Calculated properties

DFT-PBEsol gives Cu2HgSiSeS2Te (space group Cm) a formation energy of -0.29 eV/atom.
DFT-PBEsol gives PtCo2Ni2Si10 (space group R3m, No. 160) a formation energy of -0.53 eV/atom.
PET-OMat-S (machine-learned potential) predicts that Sc2Co3Sn2 (space group R3m, No. 160) has a formation energy of -0.43 eV/atom.
DFT-PBEsol predicts that V5MoSi2 (space group P-4m2, No. 115) has a formation energy of -0.52 eV/atom.